Within r²SCAN ΔSCF on r²SCAN+rVV10 geometries, an O atom (bonded to H and O, and to Hf of the surface) of intact adsorbed H2O2 on pristine monoclinic HfO₂(001) (adsorbed at a surface density of 0.95 × 10¹⁴ per cm²) (remark: not checked against measurements; the surface is metastable, as it has a lower form; at best metastable, as a reacted form is lower; a bond of the surface opens) is found to have an initial-state part of the O 1s shift (relative to O bonded to H and O in gaseous H2O2) of 2.55 eV.
Within r²SCAN ΔSCF on r²SCAN+rVV10 geometries, an O atom (bonded to O, and to As of the surface) of intact adsorbed O3 on clean In₀.₅Ga₀.₅As(110) (adsorbed at a surface density of 0.69 × 10¹⁴ per cm²) (remark: not checked against measurements; the alloy is an ordered stand-in; at best metastable, as a reacted form is lower) is found to have an initial-state part of the O 1s shift (relative to O bonded to O in gaseous O3) of -1.25 eV.
An O atom (bonded to C and Si; O-C 1.44 Å, O-Si 1.61 Å; one of 2 alike) of intact adsorbed Si(OEt)4 on adsorbate-free Al (111) facet (adsorbed at a surface density of 0.91 × 10¹⁴ per cm²) was studied in r²SCAN ΔSCF on r²SCAN+rVV10 geometries (remark: not checked against measurements), where its initial-state part of the O 1s shift (relative to O bonded to C and Si in gaseous Si(OEt)4, after adding the adsorbate-free surface's work function) equals 1.61 eV.
The C_O–Mo_In pair in c-indium(III) oxide (charge +3, on the In site with 6 O at 2.18 Å, atom: O with 1 C at 1.34 Å and 2 In at 2.19 to 2.45 Å, 1.3 Å from the defect) was studied in r²SCAN ΔSCF (remark: such values missed their lab check), where its initial-state part of the O 1s shift (relative to the perfect crystal) equals 3.24 eV.
Within r²SCAN ΔSCF on r²SCAN+rVV10 geometries, a surface O atom (bonded to 2 La, and to Zr of the adsorbate; 0.1 Å below the adsorbate-free surface's top heavy atom) beside the adsorbed product of the step O-H* + O-Zr(C5H5)(NMe2)2* → (O)2Zr(C5H5)(NMe2)* + HNMe2 (earlier: ZrCp(NMe2)3 binds at O-H and loses NMe2 as HNMe2) on hydroxylated hexagonal La₂O₃(0001) (10.0 OH/nm²) (adsorbed at a surface density of 0.83 × 10¹⁴ per cm²) (remark: its lab check passed, but had no case like this; one of several forms of this termination; the surface is metastable, as it has a lower form; the substrate's O line converged slowly; the product may have lower forms) is found to have an initial-state part of the O 1s shift (relative to the substrate's own line) of 0.16 eV.
Within r²SCAN ΔSCF on r²SCAN+rVV10 geometries, an O atom (in C4H12NO3Si; bonded to 2 O) of the adsorbed product of the step O-SiH2(NEt2)* + O3 → O-SiH(NEt2)(OOOH)* (earlier: SiH2(NEt2)2 binds at O-H and loses NEt2 as HNEt2) on α-cristobalite SiO₂(101) with 4.9 Q³ silanols/nm² (adsorbed at a surface density of 0.61 × 10¹⁴ per cm²) (remark: its lab check passed, but had no case like this; the product may have lower forms) is found to have an initial-state part of the O 1s shift (relative to the substrate's own line) of 3.53 eV.
An O atom (bonded to 1 N at 1.31 Å and 2 In at 2.26 to 2.34 Å; bonded to the added N; 1.7 Å into the amorphous In2O3 from the interface) at an O vacancy with 2 N in place of 2 O beside it (charge +5; spin moment 1 μB; 0.7 Å into the amorphous In2O3 from the interface) in a stack of amorphous HfO2 on amorphous In2O3 was studied in PBEsol ΔSCF on HSE06 geometries (remark: atoms' shifts narrowly missed their lab check; one small model of the interface; includes a wider rearrangement of the stack; an unsure alignment; atoms move off their sites; the defect has rebonded away from its first site), where its initial-state part of the O 1s shift (relative to the mean line inside the amorphous In2O3 without the defect) equals 1.81 eV and its final-state (screening) part of the O 1s shift (relative to the mean line inside the amorphous In2O3 without the defect) equals 0.41 eV.
Within r²SCAN ΔSCF on r²SCAN+rVV10 geometries, an O atom (in a molecule with no bond to the surface; bonded to H and O; accepting an H bond from O) of intact adsorbed H2O2 on hydroxylated α-Al₂O₃(0001) surface with 15.3 bridging OH groups per nm² (adsorbed at a surface density of 0.73 × 10¹⁴ per cm²) (remark: not checked against measurements) is found to have an initial-state part of the O 1s shift (relative to O bonded to H and O in gaseous H2O2) of -0.29 eV.
The point defect Cr_Ti in tetragonal STO (I4/mcm) (charge +2, atom: O with 1 Cr at 1.71 Å, 1 Ti at 2.21 Å and 4 Sr at 2.78 to 2.84 Å, 1.7 Å from the defect) was studied in r²SCAN ΔSCF (remark: such values missed their lab check; metastable, as the same atoms form a lower defect), where its initial-state part of the O 1s shift (relative to the same site in the perfect crystal) equals 1.66 eV.